DFT results

NiSc2InMg (Cmcm, orthorhombic)
functional: HSE12s
density of states N(E) averaged over approximately EF ± 0.4 eV: 0.363 states/eV per atom

MgAg2Se4 (I41/a)
functional: PBEsol
remark: doubtful: the average over energy may be far from the value at the Fermi level itself, and can even change the other way
density of states N(E) averaged over approximately EF ± 0.4 eV: 0.305 states/eV per atom

MoTa4Ti (P-1, triclinic)
functional: PBEsol
density of states N(E) averaged over approximately EF ± 0.4 eV: 1.257 states/eV per atom

Al2In2NSb3 (Pmm2, orthorhombic)
functional: r²SCAN+SOC
density of states N(E) averaged over approximately EF ± 0.4 eV: 0.148 states/eV per atom

SnAlGa4Ni6 (I4/mmm, tetragonal)
functional: PBEsol
density of states N(E) averaged over approximately EF ± 0.4 eV: 0.390 states/eV per atom
modulus of rigidity (Hill average): 45.55 GPa
Young's modulus E in the Hill approximation: 125.3 GPa
single-crystal elastic constant C11: 260.1 GPa
single-crystal elastic constant C12: 95.00 GPa
single-crystal elastic constant C13: 148.6 GPa

Ti6C5 (C2/m, monoclinic)
functional: PBEsol
density of states N(E) averaged over approximately EF ± 0.4 eV: 0.302 states/eV per atom
modulus of rigidity (Hill average): 172.5 GPa
Young's modulus E in the Hill approximation: 410.1 GPa
VRH Poisson's ratio: 0.189
longitudinal acoustic velocity (polycrystalline average): 9.640 km/s
S-wave velocity of the polycrystalline material: 5.972 km/s

ordered CoNiAs0.25P0.75 (I4mm, tetragonal), P = 5 GPa
functional: r²SCAN-L
density of states N(E) averaged over approximately EF ± 0.4 eV: 0.377 states/eV per atom

AgPd2Pt2 (C2/m, monoclinic)
functional: vdW-DF2
density of states N(E) averaged over approximately EF ± 0.4 eV: 1.405 states/eV per atom

AlMn2V (I4/mmm, tetragonal)
functional: LDA
remark: doubtful
density of states N(E) averaged over approximately EF ± 0.4 eV: 0.863 states/eV per atom
spin polarization near the Fermi level: -7.02 %
highest spin moment of any atom: 2.968 μ_B
observed: AlMn2V (L21, Fm-3m): ordered moment = 1.5 μB (for Mn, 298 K, neutron powder diffraction)

ZnPt2Sc2 (C2/m, monoclinic)
functional: HISS
density of states N(E) averaged over approximately EF ± 0.4 eV: 0.431 states/eV per atom

W3FeV4 (Im-3m, cubic)
functional: SCAN
density of states N(E) averaged over approximately EF ± 0.4 eV: 0.562 states/eV per atom

ordered W0.5Mo0.5Si1.75Ge0.25 (I4mm, tetragonal), P = 3 GPa
functional: PBEsol
density of states N(E) averaged over approximately EF ± 0.4 eV: 0.134 states/eV per atom